Pt₂Ag₅ [C2/m] by DFT (r2SCAN) → bare plasma frequency ωpl 5.29 eV, rms band velocity at the Fermi level 8.25 ×10⁵ m/s, λ × ρ0 15.4 ×10⁻¹⁶ Ω m², lowest plasma frequency ωp 4.92 eV, maximum Drude plasma frequency 5.74 eV, best-axis ρλ 14.3 ×10⁻¹⁶ Ω m²
YScCTe [P63mc] by DFT (r2SCAN) → bare plasma frequency ωpl 2.03 eV, rms band velocity at the Fermi level 4.73 ×10⁵ m/s, λ × ρ0 60.4 ×10⁻¹⁶ Ω m², lowest plasma frequency ωp 1.37 eV, maximum Drude plasma frequency 2.29 eV, best-axis ρλ 48.9 ×10⁻¹⁶ Ω m²
LaY3Au2 [Pmc21] by DFT (r2SCAN) → bare plasma frequency ωpl 2.35 eV, rms band velocity at the Fermi level 2.51 ×10⁵ m/s, λ × ρ0 24.8 ×10⁻¹⁶ Ω m², lowest plasma frequency ωp 1.71 eV, maximum Drude plasma frequency 2.91 eV, best-axis ρλ 16.6 ×10⁻¹⁶ Ω m²
HfCu₅Al₇ [Imm2] by DFT (r2SCAN) → bare plasma frequency ωpl 4.17 eV, rms band velocity at the Fermi level 6.41 ×10⁵ m/s, λ × ρ0 19.3 ×10⁻¹⁶ Ω m², lowest plasma frequency ωp 3.42 eV, maximum Drude plasma frequency 5.03 eV, best-axis ρλ 13.5 ×10⁻¹⁶ Ω m²
YAgAu [I4mm] by DFT (r2SCAN) → bare plasma frequency ωpl 4.70 eV, rms band velocity at the Fermi level 7.04 ×10⁵ m/s, λ × ρ0 16.5 ×10⁻¹⁶ Ω m², lowest plasma frequency ωp 4.66 eV, maximum Drude plasma frequency 4.71 eV, best-axis ρλ 15.7 ×10⁻¹⁶ Ω m²
Sr₄MgPd [C2/c] by DFT (r2SCAN) → bare plasma frequency ωpl 2.48 eV, rms band velocity at the Fermi level 3.40 ×10⁵ m/s, λ × ρ0 28.9 ×10⁻¹⁶ Ω m², lowest plasma frequency ωp 2.29 eV, maximum Drude plasma frequency 2.66 eV, best-axis ρλ 25.8 ×10⁻¹⁶ Ω m²
MoCoZn2 [P4mm] by DFT (r2SCAN) → bare plasma frequency ωpl 4.57 eV, rms band velocity at the Fermi level 6.03 ×10⁵ m/s, λ × ρ0 14.7 ×10⁻¹⁶ Ω m², lowest plasma frequency ωp 3.33 eV, maximum Drude plasma frequency 5.08 eV, best-axis ρλ 11.8 ×10⁻¹⁶ Ω m²
CuAgZn₂ [I4̄m2] by DFT (r2SCAN) → bare plasma frequency ωpl 8.43 eV, rms band velocity at the Fermi level 13.1 ×10⁵ m/s, λ × ρ0 9.53 ×10⁻¹⁶ Ω m², lowest plasma frequency ωp 6.90 eV, maximum Drude plasma frequency 9.10 eV, best-axis ρλ 8.47 ×10⁻¹⁶ Ω m²